Computed values

Ag<sub>2</sub>ZnBr<sub>4</sub> (space group #82) was studied in r²SCAN, where its mean electron effective mass equals 0.29 electron masses.
BiSO (space group I4/mmm) was studied in SG4 (remark: doubtful: the gap is so narrow that the bands may be inverted), where its mean electron effective mass equals 0.33 electron masses.
Within r²SCAN+rVV10, Li<sub>2</sub>TeI<sub>6</sub> (space group #162) (remark: doubtful) is found to have a mean electron effective mass of 0.60 electron masses.
Within r²SCAN+D3(BJ)-ATM, In2Si2S3O3 (space group P1) is found to have a mean electron effective mass of 0.53 electron masses.